Computed values

According to r2SCAN, LaCo2Ga2 [I4/mmm] has a density of 7.39 g/cm3, an energy relative to competing phases of 145 meV per atom, a cohesive energy (E_coh) of 4.16 eV atom⁻¹ and an electronic DOS g(E_F) of 0.58 per eV per atom.

According to r²SCAN+rVV10, CsZrCl3 [P63/mmc] has a density of 3.88 g/cm3, an energy relative to competing phases of 113 meV per atom and a cohesive energy (E_coh) of 4.20 eV atom⁻¹.

At the r2SCAN level, BaFeRhAs2 [I-4m2] shows a density of 6.91 g/cm3, an energy relative to competing phases of 37 meV per atom, a cohesive energy (E_coh) of 4.35 eV atom⁻¹ and an electronic DOS g(E_F) of 0.73 per eV per atom.

At the r2SCAN level, Ni₄Eu₃Ca [P3m1] shows a density of 6.02 g/cm3, an energy relative to competing phases of 5 meV per atom, a cohesive energy (E_coh) of 3.54 eV atom⁻¹ and an electronic DOS g(E_F) of 0.73 per eV per atom.

At the r²SCAN+U level, Co8O9 [Cm] shows a density of 4.84 g/cm3 and an energy relative to competing phases of 135 meV per atom.

According to r²SCAN+rVV10, C₂₀Sb₃O₂F₅ [P-1] has a density of 3.44 g/cm3, an energy relative to competing phases of 25 meV per atom, a cohesive energy (E_coh) of 6.46 eV atom⁻¹ and an electronic DOS g(E_F) of 0.00 per eV per atom.

At the r2SCAN level, β-osmium tetraphosphide shows a density of 6.66 g/cm3, an energy relative to competing phases of -35 meV per atom and a cohesive energy (E_coh) of 4.80 eV atom⁻¹. When it is measured, the density is 6.73 g/cm³ (h (triclinic), 298 K, X-ray density).

At the r²SCAN+rVV10 level, TlAg2BaTe4 [I4mm] shows a density of 7.30 g/cm3, an energy relative to competing phases of -12 meV per atom, a cohesive energy (E_coh) of 3.28 eV atom⁻¹ and an electronic DOS g(E_F) of 0.19 per eV per atom.

According to r2SCAN, B-type scandium sesquioxide has a density of 4.14 g/cm3, an energy relative to competing phases of 66 meV per atom and a cohesive energy (E_coh) of 7.11 eV atom⁻¹. When it is measured, the density is 4.163 g/cm³ (monoclinic). When Sc2O3 (Ia-3) is measured, the cohesive energy is 7.07 eV per atom (heats of formation).

At the r2SCAN level, TiScO₃ [Pnma] shows a density of 4.48 g/cm3, an energy relative to competing phases of 72 meV per atom and a cohesive energy (E_coh) of 6.89 eV atom⁻¹.

According to PBE, NiGdSi₃ [Cmmm] has a density of 5.99 g/cm3, an energy relative to competing phases of -14 meV per atom, a cohesive energy (E_coh) of 5.11 eV atom⁻¹ and an electronic DOS g(E_F) of 0.27 per eV per atom.

According to r²SCAN+U, RuMnF₈ [C222₁] has a density of 3.29 g/cm3 and an energy relative to competing phases of 85 meV per atom.

At the r2SCAN level, Tl₅AuTe₂ [I4/mcm] (nonmagnetic calculation) shows a density of 9.61 g/cm3, a cohesive energy (E_coh) of 2.52 eV atom⁻¹ and an electronic DOS g(E_F) of 0.02 per eV per atom.

According to r²SCAN+U, orthorhombic CaVO3 [Pnma] has a density of 4.28 g/cm3 and an energy relative to competing phases of -7 meV per atom. In the lab, CaVO3 (Pnma) shows a density of 4.291 g/cm³ (perovskite type, X-ray cell volume).

At the r²SCAN+rVV10 level, ruthenium triiodide [Pmmn] (nonmagnetic calculation) shows a density of 6.05 g/cm3 and a cohesive energy (E_coh) of 2.90 eV atom⁻¹. When RuI3 (hexagonal, P63/mcm) is measured, the density is 6 g/cm³ (298 K).

According to r2SCAN, Al₂SiO₂N₂ [Pm] has a density of 3.02 g/cm3 and a cohesive energy (E_coh) of 6.11 eV atom⁻¹. In experiments on Al2SiO2N2 (phase not stated), the density is 3.1 g/cm³.

At the r²SCAN+rVV10 level, SiHCl3 [P63] shows a density of 1.81 g/cm3, an energy relative to competing phases of 8 meV per atom and a cohesive energy (E_coh) of 3.35 eV atom⁻¹.

According to r²SCAN+rVV10, Ra2CdAs2 [Ibam] has a density of 6.87 g/cm3, an energy relative to competing phases of 14 meV per atom and a cohesive energy (E_coh) of 3.18 eV atom⁻¹.

At the r2SCAN level, AlScLa₂O₆ [P2₁/c] shows a density of 6.12 g/cm3, an energy relative to competing phases of 17 meV per atom and a cohesive energy (E_coh) of 6.96 eV atom⁻¹.

According to r2SCAN, Gd4Mg3Co2 [P2/m] has a density of 6.11 g/cm3, an energy relative to competing phases of 12 meV per atom, a cohesive energy (E_coh) of 3.49 eV atom⁻¹ and an electronic DOS g(E_F) of 0.72 per eV per atom.

According to r2SCAN, NiCoMnSb [F-43m] has a density of 8.79 g/cm3, an energy relative to competing phases of 171 meV per atom, a cohesive energy (E_coh) of 3.90 eV atom⁻¹ and an electronic DOS g(E_F) of 0.58 per eV per atom.

According to r2SCAN, TlKI₂ [R-3m] has a density of 4.65 g/cm3, an energy relative to competing phases of 3 meV per atom and a cohesive energy (E_coh) of 2.59 eV atom⁻¹.

At the r2SCAN level, Be2Ga2O5 [C2221] shows a density of 5.05 g/cm3 and a cohesive energy (E_coh) of 5.39 eV atom⁻¹.

At the r2SCAN level, TcNbS₂Br₂ [Imm2] shows a density of 5.36 g/cm3, an energy relative to competing phases of 28 meV per atom, a cohesive energy (E_coh) of 4.55 eV atom⁻¹ and an electronic DOS g(E_F) of 0.18 per eV per atom.